Computed values

## single Ru adatom on 1.5% biaxially tensile-strained W(110)
r2SCAN+rVV10 results
remark: this method missed its lab check on metal adatoms
energy of adsorption from the free atom (negative for stable adsorption): -6.736 eV

## a single Ir adatom on Ir(111) with Sn in a quarter of its top layer
RPBE results
remark: the same calculation in r2SCAN+rVV10 missed its lab check on metal adatoms; the added element's arrangement is assumed
energy of adsorption from the free atom (negative for stable adsorption): -4.372 eV